{"compound": "wurtzite Al0.67Sc0.33N alloyed with Zn and Ti at 4.17% and 4.17% of the cation sites, respectively", "system": "zero pressure, one Al28Sc16Ti2Zn2N48 SQS", "method": "r2SCAN", "longitudinal acoustic velocity along c (open circuit) [km/s]": 8.46}
{"compound": "indium-doped wurtzite Al0.67Sc0.33N (2.08% of cation sites)", "system": "zero pressure, one Al31Sc16InN48 SQS", "method": "LDA", "longitudinal acoustic velocity along c (open circuit) [km/s]": 8.40}
{"compound": "wurtzite Al0.75Sc0.25N alloyed with Zn and Hf at 2.08% and 2.08% of the cation sites, respectively", "system": "zero pressure, one Al34Sc12HfZnN48 SQS", "method": "HSE06", "longitudinal acoustic velocity along c (open circuit) [km/s]": 8.96}
{"compound": "wurtzite AlN alloyed with Ca and V at 8.33% and 4.17% of the cation sites, respectively", "system": "zero pressure, one Al42Ca4V2N48 SQS", "method": "HSE06", "longitudinal acoustic velocity along c (open circuit) [km/s]": 10.06}